Calculated properties

We ran HSE06 on Sr$_3$WO$_6$ (space group C2/m, No. 12) (under biaxial strain of +1% in the (010) plane) and found that its a is 10.22 Å, its b is 5.872 Å, its c-axis lattice parameter is 6.036 Å, its D$_{calc}$ is 5.969 g/cm³, its mean NN distance is 2.099 Å and its shortest center-to-vertex distance in the W coordination polyhedron is 1.926 Å.